compound & space group & system & functional & remark & defect formation energy [eV] \\
\hline
Ga6Ag & #123 & neutral Ga vacancy (V_Ga) (8-fold site), 28-atom simulation cell, Ga-rich chemical potentials & DFT-r2SCAN & doubtful & 0.33 \\
Zn4Cu2AuNi & #166 & neutral Au vacancy (V_Au), 32-atom supercell, referenced to the pure elements & SevenNet-0 (machine-learned potential) & - & 0.69 \\